With HSE06 ΔSCF on r2SCAN+rVV10 geometries, we obtain for a surface O atom (bonded to H and Si, and to Mg of the adsorbate; 0.1 Å below the adsorbate-free surface's top heavy atom) beside the adsorbed product of the step Mg-O-H* + Hf(NMe2)4 → Mg-O-Hf(NMe2)3* + HNMe2 (earlier: MgCp2 binds at O-H and loses Cp as CpH, then H2O replaces the grafted group's Cp with OH, releasing CpH) on hydroxylated α-cristobalite SiO2(101) (single silanols, 4.9 OH/nm²) (adsorption density 0.61 nm⁻²) (remark: its lab check passed, but had no case like this; the product may have lower forms) a core-level O 1s binding energy (from the vacuum level of the adsorbate-free surface, calibrated to one measured line) of 539.58 eV and a core-level O 1s binding-energy shift (relative to the substrate's own line) of 1.63 eV.
With r2SCAN ΔSCF, we obtain for an O atom (bonded to 3 Hf at 1.99 to 2.52 Å; 4.1 Å into the amorphous HfO2 from the electrode's outer plane) in a stack of TaN(001)–amorphous HfO2–TaN(001) junction (remark: atoms' shifts narrowly missed their lab check; one small model of the interface; the oxide's binding energies are probably too high) a core-level O 1s binding energy (from the Fermi level, calibrated to one measured line) of 531.16 eV.
Calculations on an O atom (bonded to C and Zr; one of 4 alike) of gaseous tetraethoxozirconium (Zr(OEt)4) (single molecule in vacuum) with PBEsol ΔSCF on r2SCAN+rVV10 geometries (remark: its lab check passed, but lacked some of these elements) yield a core-level O 1s binding energy (from the vacuum level, calibrated to one measured line) of 536.61 eV and a core-level O 1s binding-energy shift (relative to O bonded to 2 H in gaseous H2O) of -3.29 eV.
Calculations on a surface O atom (bonded to H and 2 Al, and to In of the adsorbate; donating 2 H bonds to O; 0.1 Å above the adsorbate-free surface's top heavy atom) beside intact adsorbed InMe3 on α-Al2O3 (0001) (hydroxylated, bridging OH: 15.3 nm⁻²) (adsorption density 0.73 nm⁻²) with PBEsol ΔSCF on r2SCAN+rVV10 geometries (remark: its lab check passed, but had no case like this) yield a core-level O 1s binding energy (from the vacuum level of the adsorbate-free surface, calibrated to one measured line) of 535.86 eV and a core-level O 1s binding-energy shift (relative to the substrate's own line) of 1.52 eV.